C7H10F6O3 (space group P21, monoclinic)
functional: r²SCAN+rVV10 shifted to the HSE06 gap
threshold energy for direct absorption of 1 per micrometer: 8.40 eV
theoretical E_onset − Eg: 0.49 eV
threshold energy for direct absorption of 10 per micrometer: 9.86 eV
direct optical absorption coefficient α at λ = 589 nm: 0.00 per μm
ideal solar cell efficiency for a 0.5 μm thick absorber with direct absorption only: 0.0 %

C2H10GaN (space group C2/c, monoclinic)
functional: r²SCAN+rVV10
avg. Bader charge (N): -1.15 e
avg. Bader charge (H): -0.06 e
avg. Bader charge (Ga): 1.20 e
avg. Bader charge (C): 0.29 e

rubidium barium protactinium sulfide (Rb2BaPaS4) (space group P2/m, monoclinic)
functional: r²SCAN+rVV10
cell volume per atom: 31.2 A^3/atom

Eu2I3Br (space group P3m1)
functional: r²SCAN+rVV10 shifted to the HSE06 gap
threshold energy for direct absorption of 1 per micrometer: 3.08 eV
theoretical E_onset − Eg: 0.13 eV
threshold energy for direct absorption of 10 per micrometer: 3.54 eV
direct optical absorption coefficient α at λ = 589 nm: 0.00 per μm
ideal solar cell efficiency for a 0.5 μm thick absorber with direct absorption only: 3.5 %

C23H28N2O5 (space group C2)
functional: r²SCAN+rVV10
average electron effective mass: 1.80 m_0

GeO (space group P212121)
functional: r²SCAN
modulus of rigidity (G): 19.0 GPa
tensile modulus: 47.2 GPa
lateral contraction ratio ν: 0.24
crystallographic density Dx: 4.77 g/cm3
hydrostatic bulk modulus: 27.5 GPa
universal elastic anisotropy (AU): 1.8

strontium platinum bismuth antimonide (Sr2Pt4BiSb3) (space group P-4m2, tetragonal)
functional: r²SCAN
absorption cross section per particle volume (C_abs/V) for a small sphere immersed in water, 400 to 700 nm: 24 μm²/μm³
absorption cross section per particle volume (C_abs/V) for a small sphere immersed in water, 700 to 1350 nm: 6.8 μm²/μm³

intermetallic SrIrAl11 (space group C2/m, monoclinic)
functional: r²SCAN
electronic DOS at the Fermi energy: 0.35 per eV per atom

scandium cobalt antimonide (Sc12Co6Sb) (space group Im-3, cubic)
functional: r²SCAN
saturation magnetisation μ_0M_s: 0.031 T
spin polarization P at the Fermi energy: 56 %

calcium zinc cobalt oxide (Ca3ZnCoO6) (space group C2/c, monoclinic)
functional: r²SCAN+U
second-order elastic constant C46: -6.9 GPa

CsAlSiO4 (space group Pna21)
functional: HSE
theoretical band gap: 6.40 eV

Tl3LaY2Te6 (space group C2/m)
functional: r²SCAN+rVV10
Y 4d electron count per atom (filled states): 1.8
Te 5s electron count per atom (filled states): 1.7
Te 5s-band center vs. VBM (occupied states): -11.03 eV
Te 5p electron count per atom (filled states): 4.5
Te 5p-band center vs. VBM (occupied states): -2.52 eV